3C-silicon carbide (#216), Mg interstitial, 1×10²⁰ cm⁻³ of defects in the +2 charge state, neglecting phonon-carrier scattering by HSE06 (partly with r2SCAN force constants) + T-matrix and Boltzmann transport (remark: the same calculation in r2SCAN missed its lab check on dopants that give free carriers; the defect's scattering is probably a little low; may not be converged in the phonon mesh) -> 300 K lattice thermal conductivity with phonon MFPs boundary-limited to 20 nm 27.9 W/m·K, 300 K lattice thermal conductivity with phonon MFPs boundary-limited to 100 nm 62.6 W/m·K, 300 K lattice thermal conductivity with phonon MFPs boundary-limited to 1000 nm 132 W/m·K